[LDA] YbPd2Pb [Fm-3m]: density ρ = 13.24 g/cc, electronic density of states at the Fermi level N(EF) = 1.15 per eV per atom
[r²SCAN] KLaCu2Sb2 [P-3m1]: density ρ = 5.59 g/cc, cohesive energy per atom = 3.65 eV per atom, electronic density of states at the Fermi level N(EF) = 0.167 per eV per atom
[r²SCAN] RaThN2 [R-3m, #166]: density ρ = 9.74 g/cc, cohesive energy per atom = 5.50 eV per atom
[GGA-PBE] TiPt3 [Pmmn, #59]: density ρ = 17.04 g/cc, energy relative to competing phases = 39 meV per atom, cohesive energy per atom = 6.30 eV per atom, electronic density of states at the Fermi level N(EF) = 0.42 per eV per atom
[r²SCAN] LaPa4 [P4/nmm, #129]: density ρ = 13.22 g/cc, cohesive energy per atom = 5.78 eV per atom, electronic density of states at the Fermi level N(EF) = 2.141 per eV per atom
[r²SCAN] SrBeSi2N4 [P-62c, #190]: density ρ = 3.60 g/cc, energy relative to competing phases = -49 meV per atom, cohesive energy per atom = 5.70 eV per atom
[r²SCAN] gamma-Li2BeSiO4: density ρ = 2.65 g/cc, cohesive energy per atom = 5.70 eV per atom [experiment: Li2BeSiO4 (liberite, Pc): density 2.69 g/cm³ (measured specific gravity)]
[r²SCAN] La2TeS2 [Pnma]: density ρ = 5.56 g/cc, energy relative to competing phases = 56 meV per atom, cohesive energy per atom = 5.50 eV per atom
[r²SCAN] LaIrP [P213, #198]: density ρ = 9.58 g/cc, cohesive energy per atom = 6.17 eV per atom, electronic density of states at the Fermi level N(EF) = 0.43 per eV per atom
[GGA-PBE] L12 YPt3 [Pm-3m]: density ρ = 15.98 g/cc, cohesive energy per atom = 6.19 eV per atom, electronic density of states at the Fermi level N(EF) = 0.80 per eV per atom
[r²SCAN] CsAuSn2 [Cmcm]: density ρ = 7.06 g/cc, energy relative to competing phases = -8 meV per atom, cohesive energy per atom = 3.00 eV per atom, electronic density of states at the Fermi level N(EF) = 0.19 per eV per atom
[r²SCAN] Sc3NiC4 [Immm, #71]: density ρ = 4.52 g/cc, energy relative to competing phases = -11 meV per atom, cohesive energy per atom = 6.44 eV per atom, electronic density of states at the Fermi level N(EF) = 0.21 per eV per atom
[r²SCAN+rVV10] 1T-Gd2CCl2: density ρ = 5.88 g/cc, energy relative to competing phases = 13 meV per atom, cohesive energy per atom = 5.55 eV per atom
[optB86b-vdW] TlInF6 [R-3, #148]: density ρ = 6.02 g/cc, energy relative to competing phases = 19 meV per atom
[r²SCAN] wolframite-type ScTaO4 [P2/c, #13]: density ρ = 6.89 g/cc, energy relative to competing phases = -71 meV per atom, cohesive energy per atom = 7.37 eV per atom
[r²SCAN+rVV10] HgZn2F6 [Pnma, #62]: density ρ = 6.65 g/cc, energy relative to competing phases = 12 meV per atom, cohesive energy per atom = 3.30 eV per atom
[GGA-PBE] breithauptite (NiSb) [P63/mmc]: density ρ = 8.49 g/cc, cohesive energy per atom = 3.98 eV per atom, electronic density of states at the Fermi level N(EF) = 0.55 per eV per atom [experiment: density 8.75 g/cm³ (300 K)]
[r²SCAN] Ti2Nb2CuZn [Pmma, #51]: density ρ = 7.14 g/cc, cohesive energy per atom = 4.67 eV per atom, electronic density of states at the Fermi level N(EF) = 0.857 per eV per atom
[r²SCAN+rVV10] HgCd2F6 [I4/mmm, #139]: density ρ = 7.51 g/cc, energy relative to competing phases = 2 meV per atom, cohesive energy per atom = 3.20 eV per atom
[r²SCAN] FePdSb [P4/nmm, #129]: density ρ = 9.17 g/cc, energy relative to competing phases = 140 meV per atom, cohesive energy per atom = 3.92 eV per atom, electronic density of states at the Fermi level N(EF) = 0.68 per eV per atom
[r²SCAN] Heusler ScNi2Sn [Fm-3m]: density ρ = 7.80 g/cc, energy relative to competing phases = -21 meV per atom, cohesive energy per atom = 4.68 eV per atom, electronic density of states at the Fermi level N(EF) = 0.57 per eV per atom
[r²SCAN+rVV10] CaBe2As2 [P-3m1, #164]: density ρ = 3.94 g/cc, energy relative to competing phases = -116 meV per atom, cohesive energy per atom = 4.00 eV per atom
[r²SCAN] Nb5NiSn3 [P63/mcm, #193]: density ρ = 8.90 g/cc, energy relative to competing phases = 35 meV per atom, cohesive energy per atom = 5.38 eV per atom, electronic density of states at the Fermi level N(EF) = 0.47 per eV per atom
[r²SCAN] Hg2SCl2 [I-42d]: density ρ = 6.86 g/cc, energy relative to competing phases = 68 meV per atom, cohesive energy per atom = 1.85 eV per atom